Calculated properties

PtSSe (Se-Pt-S from the bottom) on HfS2 bilayer with the HfS2 layer on AbC and the PtSSe layer on BcA sites, stacking written from the bottom layer up, anion sites capitalized, lattice mismatch fully accommodated by strain
functional: rev-vdW-DF2 with spin-orbit coupling
remark: not checked against measurements
E_VBM − E_vac (top-side vacuum, k at 0.41 of Γ→K): -6.426 eV
layer 1 contribution to the VBM (layers counted from the bottom): 0.00 %
layer 2 contribution to the VBM (layers counted from the bottom): 100 %
conduction band minimum at M relative to the top vacuum level: -6.007 eV
wavefunction weight on layer 1 from the bottom at the conduction band edge Ec: 99 %
wavefunction weight on layer 2 from the bottom at the conduction band edge Ec: 1 %

a bilayer of H-MoSeTe (Se-Mo-Te from the bottom) in AbA CaC stacking, sites lettered from the bottom, anions in capitals
functional: rev-vdW-DF2
remark: not checked against measurements
VBM energy with the top-side vacuum level set to zero: -4.382 eV
CBM vs. vacuum (top surface): -3.657 eV

bilayer of MoSiGeN4 (N-Ge-N-Mo-N-Si-N from the bottom) on WSi2N4 in AbBcBbA BcCaCcB stacking, stacking written from the bottom layer up, anion sites capitalized, lattice mismatch fully accommodated by strain
functional: r²SCAN+rVV10
remark: not checked against measurements
absolute Γ-point VBM position (referenced to the vacuum above): -4.428 eV
layer 1 contribution to the VBM (layers counted from the bottom): 99 %
layer 2 contribution to the VBM (layers counted from the bottom): 1 %
energy of the conduction band bottom at K with the top-side vacuum level set to zero: -3.688 eV
wavefunction weight on layer 1 from the bottom at the conduction band edge Ec: 0.00 %
wavefunction weight on layer 2 from the bottom at the conduction band edge Ec: 100 %

bilayer of GaSe-type In2SSe (S-In-In-Se from the bottom) in AbbA CbbC stacking, stacking listed bottom to top, anions in uppercase
functional: optB86b-vdW
remark: not checked against measurements
VBM energy with the top-side vacuum level set to zero: -5.811 eV
CBM vs. vacuum (top surface): -4.695 eV